Calculations on a (11-20)-oriented surface of Ta<sub>2</sub>AlC MAX phase (P6<sub>3</sub>/mmc) (6.1 Å thick) with PBEsol (remark: doubtful) yield a density of states within about 0.2 eV of the Fermi level of 0.579 states/eV per atom. Calculations on the (110) surface of Nb4VIr5 (P4/mmm) (4.0 Å film) with PBEsol (remark: doubtful) yield a density of states within about 0.2 eV of the Fermi level of 1.177 states/eV per atom. With SG4, we obtain for a (001)-oriented surface of Al4 Cu1 Pt1 (C2/m) (14.1 Å thick) a density of states within about 0.2 eV of the Fermi level of 0.387 states/eV per atom. Calculations on a (10-10)-oriented surface of Al3 Cu1 Ni2 Y3 (P-62m) (6.0 Å thick) with vdW-DF3-opt2 yield a density of states within about 0.2 eV of the Fermi level of 0.728 states/eV per atom. With HSE06, we obtain for a (101)-oriented surface of Bi1 O2 Sc2 (I4/mmm) (7.0 Å thick) (remark: doubtful) a density of states within about 0.2 eV of the Fermi level of 0.184 states/eV per atom. Calculations on a (001)-oriented surface of Ir1 Na2 O4 (C2/m) (10.4 Å thick) with TASK yield a density of states within about 0.2 eV of the Fermi level of 0.540 states/eV per atom, a spin polarisation near the Fermi level of 100 % and a largest spin moment on one atom of 0.488 μB. With PBEsol, we obtain for a (110)-oriented surface of Nb1 Ru4 Ti3 (P4/mmm) (6.5 Å thick) a density of states within about 0.2 eV of the Fermi level of 0.797 states/eV per atom. Calculations on a (110)-oriented surface of Hf1 Pd1 Zn2 (F-43m) (4.4 Å thick) with MS-PBEl yield a density of states within about 0.2 eV of the Fermi level of 0.668 states/eV per atom. Calculations on Mg3 Pd2 Pt1 (P4/mmm) with r²SCAN+SOC yield a density of states within about 0.2 eV of the Fermi level of 0.240 states/eV per atom. Calculations on a (001)-oriented surface of Ge3 Si3 Ta2 W1 (C2) (19.8 Å thick) with PBEsol yield a density of states within about 0.2 eV of the Fermi level of 0.490 states/eV per atom. With HSE06, we obtain for a (100)-oriented surface of Pt3 W1 (Pmmn) (9.1 Å thick) a density of states within about 0.2 eV of the Fermi level of 0.523 states/eV per atom. Calculations on a (001)-oriented surface of Br2 Po2 Th1 (C2/m) (13.5 Å thick) with r2SCAN (remark: doubtful) yield a density of states within about 0.2 eV of the Fermi level of 0.230 states/eV per atom. With HSE06, we obtain for a (101)-oriented surface of Ca5 Mg4 Y1 (P4/mmm) (7.6 Å thick) a density of states within about 0.2 eV of the Fermi level of 0.896 states/eV per atom. Calculations on a (100)-cut slab of Co1 Ir4 Ru4 (about 8 Å thick, orientation given in the ordered crystal's axes, with rhodium in place of the outermost iridium) with PBEsol yield a density of states within about 0.2 eV of the Fermi level of 1.347 states/eV per atom, a spin polarisation near the Fermi level of -5.52 % and a largest spin moment on one atom of 0.986 μB. With PBEsol, we obtain for a (010)-oriented surface of Hg1 P1 Sb1 Sn3 (P2<sub>1</sub>/m) (6.0 Å thick) a density of states within about 0.2 eV of the Fermi level of 0.249 states/eV per atom. Calculations on Fe4 Ni1 (R-3m) with r²SCAN+rVV10 yield a density of states within about 0.2 eV of the Fermi level of 0.840 states/eV per atom, a spin polarisation near the Fermi level of -68.46 % and a largest spin moment on one atom of 2.939 μB. With r2SCAN, we obtain for a (100)-oriented surface of Nb1 Pd1 Ta1 (P4/nmm) (4.9 Å thick) a density of states within about 0.2 eV of the Fermi level of 1.018 states/eV per atom. With BEEF-vdW, we obtain for Ti1 V3 (P4/nmm) a density of states within about 0.2 eV of the Fermi level of 1.788 states/eV per atom. Calculations on UCoP2 (P4/nmm) with HSE03 yield a density of states within about 0.2 eV of the Fermi level of 0.503 states/eV per atom, a spin polarisation near the Fermi level of 20.27 % and a largest spin moment on one atom of 1.586 μB. With WC, we obtain for a (110)-oriented surface of Pd1 Pt1 Sc1 Zr1 (F-43m) (9.3 Å thick) a density of states within about 0.2 eV of the Fermi level of 0.943 states/eV per atom. With HSE06, we obtain for a (110)-oriented surface of Ag1 In1 La1 Mg1 (F-43m) (12.9 Å thick) a density of states within about 0.2 eV of the Fermi level of 0.457 states/eV per atom. With r²SCAN+D3(BJ), we obtain for In3 Se4 (R-3m) a density of states within about 0.2 eV of the Fermi level of 0.154 states/eV per atom. Calculations on a (001)-oriented surface of Au1 Cr1 Pd3 (C2/c) (9.0 Å thick) with HSEsol (remark: not the ground state) yield a density of states within about 0.2 eV of the Fermi level of 0.262 states/eV per atom, a spin polarisation near the Fermi level of 22.97 % and a largest spin moment on one atom of 3.856 μB. Calculations on a (11-20)-oriented surface of C1 Cr2 Ga1 (R3m) (5.6 Å thick) with PBEsol yield a density of states within about 0.2 eV of the Fermi level of 0.820 states/eV per atom and a spin polarisation near the Fermi level of 35.37 %.